1. 4H-carborundum (P6_3mc), Ti_Si-O_i complex, 4H polytype, charge -1, spin 1/2, on the quasi-cubic site of Si, about Cs symmetry, nucleus: C with 4 Si at 1.86 to 1.90 Å, 4.68 Å from the atom with the most spin, mean of 2 alike: r2SCAN on HSE06 geometries (remark: this charge is never the stable one; sensitive to the k-mesh; in a test radical the isotropic part was over 25% off the all-electron value) isotropic ¹³C hyperfine coupling constant 23.9 MHz, ¹³C anisotropic hyperfine parameter b (A∥ = a + 2b) 0.87 MHz
2. diamond (carbon), S_C-C_i complex, charge +1, spin 1/2, about C1 symmetry, nucleus: C with 4 C at 1.49 to 1.56 Å, 2.22 Å from the atom with the most spin: PBEsol on HSE06 geometries isotropic ¹³C hyperfine coupling constant 31.3 MHz, ¹³C anisotropic hyperfine parameter b (A∥ = a + 2b) 3.38 MHz, Voronoi spin population of the atom 0.029 electrons